DFT results

formula & symmetry & case & method & computed E_gap [eV] \\
\hline
Mg2SnS3O & Cm & - & DD-r2SCANH & 1.98 \\
YZrIr2Al intermetallic & I-4m2 & -1.2% uniaxial strain along [001] & HSE06 & 0.00 \\
NaBeAs & P-6m2 & on the lattice of NaBeP & ωB97X & 5.29 \\
LaScP2 (lanthanum scandium phosphide) & P4/mmm & on the lattice of LaYP2 & LDA & 0.00 \\